First-principles data

ordered In0.25Ga0.5Al0.25As [Amm2, #38]
functional: DFT-HSE06
calculated energy band gap: 1.22 eV

rock-salt magnesium selenide, uniaxially strained by -1.5% along [111]
functional: DFT-r2SCAN
calculated energy band gap: 2.34 eV
observed: unstrained MgSe (zinc blende, F-43m): band gap 4.05 eV (300 K)

ZnP2 [P63/mmc]
functional: HISS+SOC
calculated energy band gap: 0.00 eV
observed: ZnP2 (black modification (type 2)): band gap 1.6 eV (single crystal, 2 K, from C exciton series, E parallel to c)

stannite Cu2HgGeS4 [I-42m, #121], -2.25% axial strain along [110] at fixed cross-section
functional: PBE0
calculated energy band gap: 1.94 eV
observed: unstrained Cu2HgGeS4 (high-temperature orthorhombic, Pmn21): band gap 1.6 eV